DFT results

crystal; system; theory; remark; result
dimerized Si0.5Ge0.5(100)-(2×1) with all dimer atoms singly capped by chlorine; etch step (*GeCl)(*Si)2SiCl + HCl(g) → (*GeCl)(*Si)SiCl2 + *SiH (HCl breaking the Si-Si back bond), initial d(Si–Cl) = 2.05 Å, d(Si–Si) = 2.34 and 2.36 Å, d(Si–Ge) = 2.47 Å at the reacting Si, 2.36 Å bond cleaved, 1.22 nm² supercell; r2SCAN+rVV10; one random arrangement of the alloy; "barrier ZPE correction (referenced to the adsorbed initial state) -0.06 eV; ΔE_ZPE of the transition state vs. separated reactants -0.03 eV; vibrational zero-point correction to ΔE_ads of the unreacted molecule 0.02 eV; ZPE correction to the reaction energy (separated reactants → product) 0.06 eV"
α-cristobalite SiO2(101) with 4.9 single silanols per nm²; "etch step (*O)2(*S)SiF + HF(g) + NH3(g) → (*O)(*S)SiF2 + *OH + NH3(g) (HF breaking the Si-O back bond, with NH3 as the proton's relay; S in place of one of the site's O neighbours), 1.63 nm² cell"; r2SCAN+rVV10; the saddle covers only a later part of the step; "ZPE correction to E_a (from the adsorbed state) -0.04 eV; ZPVE correction to the saddle-point energy relative to isolated reactants 0.19 eV"
amorphous InGaZnO4 surface with 6.9 OH groups per square nanometer; reaction O-H* + AlEt3 → O-AlEt2* + C2H6 (first ligand exchange), periodic cell with a 1.16 nm² cross section; r2SCAN+rVV10; one patch of a glass that a learned potential made; "ZPVE correction to ΔE‡ referenced to the adsorbed reactants -0.10 eV; change in zero-point energy from the separated reactants to the transition state -0.09 eV; ΔZPE_ads (pre-reaction state) 0.01 eV; ZPE(separated products) − ZPE(separated reactants) 0.05 eV"
β-Si3N4(0001) with 6.0 NH2 and 6.0 NH per nm²; reaction N-H* + Zr(MeCp)2Me(OMe) → N-Zr(MeCp)2(OMe)* + CH4 (first ligand exchange), 1.50 nm² cell; r2SCAN+rVV10; -; "ZPVE correction to ΔE‡ referenced to the adsorbed reactants -0.09 eV; change in zero-point energy from the separated reactants to the transition state -0.08 eV; ΔZPE_ads (pre-reaction state) 0.01 eV; ZPE(separated products) − ZPE(separated reactants) -0.05 eV"